Calculated properties

crystal & space group & case & functional & remark & result \\
\hline
a-SiO$_2$ with 4.1 F atoms/nm² & - & etch step (*O)3SiF + H2O(g) → (*O)2SiF(OH) + *OH (H2O breaking the Si-O back bond), at the silicon atom that originally has one 1.56 Å Si-F bond and 1.61, 1.62 and 1.64 Å Si-O bonds, losing the 1.62 Å bond, 1.45 nm² per cell & r2SCAN+rVV10 & one patch of a glass that a learned potential made; one site of one small amorphous model; the surface is metastable, as it has a lower form; charges from the smooth valence density & total Bader charge of the atoms that came from the gas (at the transition state) -0.01 e; total Bader charge of the atoms that came from the gas (with the products adsorbed) -0.09 e \\
V_Si near the SiO$_2$/Si(001) interface, model 3 & - & Si side of interface 1, 7.6 Å in, site bound to 4 Si & r2SCAN & one site in one model; the same calculation in HSE06 missed its lab check & effective correlation energy U (charge +1) 0.43 eV; effective correlation energy U (charge 0) 0.34 eV; effective correlation energy U (charge -1) 0.35 eV; effective correlation energy U (charge -2) 0.59 eV \\
wurtzite GaN & P63mc & Pd on Ga's site, charge +1, spin 1, about C3v symmetry & r2SCAN on HSE06 geometries & - & net spin on all the Ga atoms 0.04 electrons; net spin on all the N atoms 1.14 electrons; net spin on all the Pd atoms 0.81 electrons \\
In-Ga-Zn oxide (amorphous, 4:1:1 metal atomic ratio) & - & Zn atom (neighbours O at 1.87, 1.94, 1.98 and 2.01 Å; nearest metal In at 3.05 Å; 2.19 Å from the defect) at an O vacancy (charge +2; the missing O was bonded to 2 In, 1 Ga and 1 Zn; nearest metals Zn at 2.2 Å, Ga at 2.3 Å, In at 2.5 Å, In at 2.5 Å and Ga at 3.2 Å) & LAK ΔSCF on r2SCAN geometries & not checked against measurements; a learned potential made the glass; includes a lasting rearrangement of the glass; without the cell's charged background, about 0.2 eV higher per unit of positive charge & core-level Zn 2p binding-energy shift (relative to its element's mean in the defect-free film) -0.09 eV \\
oxygen-vacancy–nitrogen complex near the interface of an amorphous SiO$_2$ film on amorphous InGaZnO$_4$ & - & in the amorphous InGaZnO$_4$, 1.2 Å away from interface 2 & HISS & one site in one model; a metastable level in HSE06; includes a wider rearrangement of the stack; its depth differs with its charge; the same calculation in HSE06 missed its lab check & transition level above valence band of amorphous InGaZnO4 (+2/+1) 2.01 eV \\
interstitial H near SiO$_2$ on Si-strained Si$_{0.75}$Ge$_{0.25}$(001) & - & host a-SiO$_2$, depth from interface 2: 1.0 Å, bonded neighbors: 1 O at q = +1, 1 Si at q = -1 & HSE06 & one site in one model; this method missed its lab check; includes rebonding & mass-weighted displacement ΔQ between the charge states (+1/-1) 5.6 amu^½ Å \\
reaction Ti(CH3CH(CH3)O)4* → Ti(CH3CH(CH3)O)3(CH3C(CH3)O)* + H* on Si-terminated C54-TiSi2(111) precovered with 7.7 CH3 per nm² & - & slab area 1.82 × 10⁻¹⁴ cm² per cell & harmonic transition-state theory on r2SCAN+rVV10//rev-vdW-DF2 & the same calculation in rev-vdW-DF2 missed its lab check on clean surfaces' barriers; the surface itself rearranges; an adsorbed state may be short-lived; a lower path may have been missed; may be too fast, as any rise to the separated fragments isn't counted & log10 of the forward rate constant in s⁻¹ (200 °C) -8.4; log10 of the forward rate constant in s⁻¹ (300 °C) -4.6; log10 of the forward rate constant in s⁻¹ (400 °C) -2.0 \\
cubic yttrium oxide & - & Cu atom occupying an Y lattice site (CuY), at the Y site with 6 O neighbors (average distance 2.28 Å), spin moment 2 μB in the 0 charge state and 1 μB in the -1 charge state, with the -1 charge state in a metastable structure & DD-r2SCAN & the host also self-traps holes; such barriers missed their lab check, and real ones can be far lower & Marcus capture barrier (hole capture at charge -1) 0.16 eV \\
gaseous MgCpCl⁺ & - & doublet, cation of: chloro(cyclopentadienyl)magnesium & ωB97X-D3(BJ) & - & zero-point energy 2.241 eV \\
isolated P atom on free-standing pristine single-layer 1H-MoS$_2$ & - & TS geometry for crossing the membrane & r2SCAN+rVV10 & - & harmonic wavenumber of the guest with the sheet held still (highest mode) 557 cm-1; harmonic wavenumber of the guest with the sheet held still (2nd highest mode) 536 cm-1; harmonic wavenumber of the guest with the sheet held still (3rd highest mode) 109 cm-1 \\
hydroxylated m-ZrO$_2$($\bar{1}$11) at a bridging OH coverage of 4.5 nm⁻² & - & Ti atom (bonded to 4 N, and to O of the surface) of intact adsorbed Ti(NMe2)4, adsorbed at an areal density of 0.75/nm² & r2SCAN ΔSCF on r2SCAN+rVV10 geometries & not checked against measurements; a bond of the surface opens; less sure for a transition metal in a compound & core-level Ti 2p3/2 binding-energy shift (relative to Ti bonded to 4 N in gaseous Ti(NMe2)4) 0.32 eV; initial-state part of the Ti 2p3/2 shift (relative to Ti bonded to 4 N in gaseous Ti(NMe2)4) 1.53 eV; final-state (screening) part of the Ti 2p3/2 shift (relative to Ti bonded to 4 N in gaseous Ti(NMe2)4) -1.21 eV \\
the Σ3 (111)[1-10] symmetric tilt grain boundary in L12 Al3Sc & - & pulled along its normal at 0 K with the lateral lattice held, 40-site bicrystal 5.8 Å across at its narrowest with boundaries 12 Å apart, 450 eV cutoff, strain counted from the clean bicrystal's length, tension positive & r2SCAN & - & normal stress (at 16.5% strain) 14.7 GPa; normal stress (at 17.25% strain) 11.7 GPa; normal stress (at 18% strain) 12.1 GPa; normal stress (at 21% strain) 13.4 GPa; normal stress (at 24% strain) 12.0 GPa \\
Ni grown by thermal ALD on Ni(111) with the Ni(dmap)2/O$_3$/H$_2$ sequence & - & doses: 10 Pa for 2 s then 100 Pa for 10 s then 100 Pa for 10 s, with 5 s purges, dmap: 1-dimethylamino-2-propoxide & a mean-field microkinetic model on rev-vdW-DF2 (worse than guessing on published processes) & this model missed its lab check; may miss an oxide, with no Hubbard U; the model has no sink for the precursor's carbon, so any that stays limits growth; the precursor may go on decomposing, so the real window may end far lower; the film may be impure & lowest temperature of the ALD window (scanned from 50 to 400 °C) 100 °C \\
gas-phase protolytic ligand exchange between TiF$_4$ and CH$_3$C(O)OH forming Ti(CH$_3$C(O)O)F$_3$ and HF & - & - & transition-state theory with Eckart tunneling on r2SCAN-D4//ωB97X-D3(BJ) & the same calculation in ωB97M-V missed its lab check on rates & log10 of the rate constant in cm³ molecule⁻¹ s⁻¹ (100 °C, high-pressure limit) -16.0; log10 of the rate constant in cm³ molecule⁻¹ s⁻¹ (200 °C, high-pressure limit) -15.6; log10 of the rate constant in cm³ molecule⁻¹ s⁻¹ (300 °C, high-pressure limit) -15.4; log10 of the rate constant in cm³ molecule⁻¹ s⁻¹ (400 °C, high-pressure limit) -15.1 \\
interfacial diffusion of Al at the Cu(111)/Ti(0001) coincidence interface & - & surface cell ratio 4:3, misorientation 30°, Ti strain ε1 = -0.6%, ε2 = -0.6% & r2SCAN & this method missed its lab check; an idealized interface & migration barrier of the pair of substitutional Al and a vacancy on Cu sites (along [-101]) 0.93 eV; migration barrier of the pair of substitutional Al and a vacancy on Cu sites (along [1-21]) 0.93 eV \\
Cl_O-doped MgZnO$_2$ (Pmc21) at 3.12% site fraction, 1.3×10²¹ Cl/cm³ & - & ordered alloy, periodic array of neutral dopants, site beside 2 Mg and 2 Zn, at the undoped r2SCAN lattice, site symmetry m, no spin-orbit coupling & TASK on r2SCAN geometries & not checked against measurements; another form is close in energy, and other methods may prefer it & Fermi level above the conduction band edge (undoped host with as many electrons in jellium) 1.032 eV \\
amorphous Ga-Zn-O with Ga:Zn = 5:1 & - & Ga atom (bonded to 4 O; 2.52 Å from the defect) at interstitial H (charge -1; as a hydroxyl; nearest metals Ga at 2.4 Å, Ga at 2.5 Å, Ga at 2.5 Å, Ga at 2.7 Å and Ga at 2.9 Å) & r2SCAN & such values missed their lab check; a learned potential made the glass; metals trap two of the electrons; includes a lasting rearrangement of the glass & quadrupole coupling C_Q of ⁷¹Ga 22.4 MHz; field-gradient asymmetry η 0.54 \\
V_O complex with 2 N replacing 2 neighboring O, near the a-HfO$_2$/a-In$_2$O$_3$ interface & - & in the amorphous HfO$_2$, 1.0 Å away from interface 1 & HISS & one site in one model; involves a charge at which two N have bonded as N2 or its anion; the defect moves or rebonds away from this site; an unsure charge correction; its depth differs with its charge; the same calculation in HSE06 missed its lab check & transition level above valence band of amorphous In2O3 (+6/+5) 2.64 eV \\
bare (100)-oriented copper surface & - & ordered monolayer of the phosphonic acid C12H24F3O3P (R-PO(OH)2 → RPO3H* + ½ H2, R = 12,12,12-trifluorododecyl), packing density 3.94 molecules/nm², 1 per supercell & optB88-vdW on rev-vdW-DF2 geometries & not checked against measurements & reaction energy per molecule (from the uncoated surface and the gas, negative if favourable) -3.20 eV \\
wurtzite GaN with Ca on 12.5% of the cation sites and Sn on 12.5% of the cation sites & - & stress-free, one quasi-random Ga36Ca6Sn6N48 cell, uniform polarization reversal through the layered hexagonal structure & r2SCAN+rVV10 & not checked against measurements & switching barrier 345.4 meV per formula unit; energy of the reversed state relative to the start, with the dopants left in place -3.1 meV per formula unit; spontaneous polarization (half the charge switched along c) 122.4 μC/cm² \\
Si0.5Ge0.5(100)-(2×1), with one H on each dimer atom & - & etch step (*Si)2GeH2 → the surface without it + GeH2(g) (GeH2 leaving; once the site has reacted with 1 H2), at the Ge that starts bonded to H at 1.53, H at 1.54, Si at 2.39 and Si at 2.40 Å, whose 2.40 Å bond breaks, whose 2.39 Å bond breaks, 1.22 nm² cell & RPBE//r2SCAN+rVV10 & r2SCAN+rVV10 missed its lab check on barriers; no saddle was found; one random arrangement of the alloy & activation barrier 3.25 eV \\
single Pb atom on freestanding pristine monolayer InSe & - & - & rev-vdW-DF2 on r2SCAN+rVV10 geometries & not checked against measurements & barrier to pass through the sheet from where it lands 1.60 eV \\
tetragonal (P42/nmc) ZrO2 with La on 3.12% of the cation sites and V on 3.12% of the cation sites & - & stress-free, one quasi-random Zr30LaVO64 cell & HSE06 & not checked against measurements & mean optical permittivity 4.74 \\
AlGaSb$_2$ & P$\bar{4}$m2, No. 115 & interstitial Mn atom ($\mathrm{Mn_{i}}$), chemically ordered alloy & r2SCAN+rVV10 with HSE06 band edges & not converged with the cell's size; a lower state may be missing; spin-orbit coupling matters here, and is left out; less sure for a partly filled d or f shell & transition level above valence band (+1/0) 1.08 eV; transition level below conduction band (+1/0) 0.01 eV \\